First-principles data

- Ba5Si3 (112) surface in P4/ncc, top layer Ba, then Ba and Ba: r2SCAN outer atoms move out from slab middle (Ba) -0.12 Å
- delafossite AgScO2 in R-3m, (01-12) surface, ending in O over AgSc: r2SCAN outer atoms move out from slab middle (O) -0.12 Å
- YbSn (101) surface in P4/mmm, top layer YbSn, then YbSn: r2SCAN outer atoms move out from slab middle (Sn) 0.07 Å, outer atoms move out from slab middle (Yb) -0.04 Å
- Cs2PdI2Br4 in I4/mmm, (100) surface, ending in 2 Br over Cs2PdI2: r2SCAN+rVV10 outer atoms move out from slab middle (Br) -0.07 Å
- KNbF6 (102) surface in P42/mcm, top layer F, then F and F: r2SCAN outer atoms move out from slab middle (F) 0.00 Å
- Mg2CoH5 (100) surface in P4/nmm, top layer 2 H, then Mg2CoH: r2SCAN outer atoms move out from slab middle (H) -0.10 Å
- Cs2HfF6 in P-3m1, (0001) surface, ending in Cs over 3 F: r2SCAN outer atoms move out from slab middle (Cs) -0.16 Å
- RbNaS (101) surface in P4/nmm, top layer Rb, then Na: r2SCAN+rVV10 outer atoms move out from slab middle (Rb) -0.19 Å